{"formula": "a Si dangling bond (backed by two Si and one O) with added F near the interface of HfO2/SiO2 on Si(001) (model 2)", "case": "0.6 Å into the Si from interface 1, the upper (001) face of Si against SiO2", "xc": "HSE06", "remark": "one site in one model; the site was built around H, so may be tight; a lower structure may be missing; not checked against measurements", "binding energy (positive = bound) relative to interstitial F located 6.6 Å into the Si, with the Fermi level at the Si valence band maximum [eV]": 2.74, "binding energy with respect to the fluorine interstitial 6.6 Å deep in the silicon (positive when bound) for a Fermi level in the middle of the silicon band gap [eV]": 3.55, "energy cost of moving the bound F to an interstitial site 6.6 Å into the Si when the Fermi level lies at the Si conduction band minimum (CBM) [eV]": 3.56}